First-principles data

The band of the rock of CH3 bonded to Si (the 2nd highest in wavenumber of 4 such; one mode per cell) at the reacting site after the step O-H* + SiMe3Cl → O-SiMe2Cl* + CH4 on SiO2(101) (α-cristobalite, 4.9 single silanols/nm²) (computational cell 1.6 nm² in area) was studied in r2SCAN+rVV10 (remark: not checked against measurements; the product may have lower forms), where its infrared intensity (per cell, field normal to the surface) equals 1.5 km/mol.

The band of the rock of CH3 bonded to Ge (mixed with the scissor of GeH2 bonded to C and Si; the higher in wavenumber of 2 such; one mode per cell) at the reacting site after the step GeH3CH3(g) → GeH2CH3* + H* (at the two atoms of one dimer (bare Si and bare Si)) on clean Si(001)-2×1 (2.4 nm² cell) was studied in DFT (PBEsol) (remark: not checked against measurements; the product may have lower forms), where its infrared intensity (per cell, field normal to the surface) equals 1.6 km/mol.

The band of the antisymmetric Hf-O stretch of O bonded to three Hf and Mo (one mode per cell) at the reacting site after the step MoCl5 → MoCl4* + Cl* on clean monoclinic HfO2(-111) surface (computational cell 1.3 nm² in area) was studied in rev-vdW-DF2 (remark: not checked against measurements; the product may have lower forms; less sure, as it couples to atoms that were held), where its infrared intensity (per cell, field normal to the surface) equals 0.0 km/mol.

The band of the O-C stretch of CH3 bonded to O (one mode per cell) at the reacting site before the step OMe* → H2C=O* + H* (earlier: OMe is adsorbed alone) on clean (110) surface of molybdenum (computational cell 1.1 nm² in area) was studied in DFT (PBEsol) (remark: not checked against measurements), where its infrared intensity (per cell, field normal to the surface) equals 41 km/mol.

Within rev-vdW-DF2, the band of the bend of OH bonded to Hf and Zr (mixed with the bend of OH bonded to Hf and two Zr; the highest in wavenumber of 3 such; one mode per cell) at the reacting site after the step O-HfCl3* + H2O → O-HfCl2(OH)* + HCl (earlier: HfCl4 binds at O-H and loses Cl as HCl) on hydroxylated monoclinic ZrO2(-111) (bridging OH density 4.5 nm⁻²) (computational cell 1.3 nm² in area) (remark: not checked against measurements; the product may have lower forms) is found to have an infrared intensity (per cell, field normal to the surface) of 8.3 km/mol.

Within DFT (PBEsol), the band of the bend of CH bonded to two C and Pt (the 4th highest in wavenumber of 4 such; one mode per cell) at the reacting site after the step Pt(MeCp)Me3 → C9H15Pt* + H* (Pt(MeCp)Me3 dissociates at a C-H bond of the ring's methyl) on clean (111) surface of iridium (computational cell 1.0 nm² in area) (remark: not checked against measurements; the product may have lower forms) is found to have an infrared intensity (per cell, field normal to the surface) of 1.6 km/mol.

Within r2SCAN+rVV10, the band of the in-plane vibration of H bonded to three Ru (the 3rd highest in wavenumber of 3 such; 2 modes per cell) at the reacting site after the step SiH2Cl* → SiH2* + Cl* (earlier: SiH2Cl2 dissociates at its bond to Cl) on clean (0001) surface of ruthenium (computational cell 1.0 nm² in area) (remark: not checked against measurements; two H had left the Si atom beforehand, which the equation doesn't show; the product may have lower forms) is found to have an infrared intensity (per cell, field normal to the surface) of 0.2 km/mol.

The band of the umbrella of SiH3 bonded to O (mixed with the antisymmetric deformation of SiH3 bonded to O; one mode per cell) at the reacting site after the step O-H* + SiH3(NiPr2) → O-SiH3* + HNiPr2 on amorphous InGaZnO4 with 6.9 OH per nm² (1.2 nm² cell) was studied in DFT (PBEsol) (remark: not checked against measurements; one small patch, and a learned potential made the glass; the product may have lower forms), where its infrared intensity (per cell, field normal to the surface) equals 21 km/mol.